Computed values

When a neutral Rh-on-Ir antisite in Ir2RhPt (space group P4/mmm) (32-atom cell) is calculated with r2SCAN, the density of states within about 0.4 eV of the Fermi level is 1.272 states/eV per atom.

We ran PBEsol on MgZn5Sc3As6 (space group R3) and found that its density of states within about 0.4 eV of the Fermi level is 0.434 states/eV per atom and its energy of mixing from Mg2ScAs2 and Zn2ScAs2 in the P-3m1 structure is 1.462 meV/atom.

We ran LDA on the NiBi2(110) surface (space group Pa-3) (slab thickness = 4.6 Å) (remark: doubtful: the average over energy may be far from the value at the Fermi level itself, and can even change the other way) and found that its density of states within about 0.4 eV of the Fermi level is 0.620 states/eV per atom.

We ran r2SCAN+SOC on substitutional iridium on the silicon site (Ir(Si)) (10-fold site) in Nb5Si3 (space group Fmmm) (1 of 12 replaced) (remark: doubtful: it includes the strain energy of another functional's geometry) and found that its substitution energy is 1.1 eV.